Simulation summary

Calculations on Sr4AuZn3 (space group Pmm2, orthorhombic) with PBEsol yield a D(E) averaged from about 0.4 eV below to about 0.4 eV above EF of 0.791 states/eV per atom.

Calculations on HfNb5B4 (space group P4/m, tetragonal) with PBEsol yield a D(E) averaged from about 0.4 eV below to about 0.4 eV above EF of 0.413 states/eV per atom and a mixing energy relative to Nb3B2 and Hf3B2 in the P4/mbm structure of 11.18 meV atom⁻¹.

Calculations on a Zr_Pd center (site 1 of 2) in D022 NbPd3 (space group I4/mmm, tetragonal) (sublattice concentration 1/27) with r2SCAN+SOC yield a D(E) averaged from about 0.4 eV below to about 0.4 eV above EF of 0.524 states/eV per atom.

With vdW-DF2, we obtain for Zn substituting for Ag (11-fold site) in Au2Ag7 (space group P-62m) (1 in 21) a D(E) averaged from about 0.4 eV below to about 0.4 eV above EF of 0.257 states/eV per atom.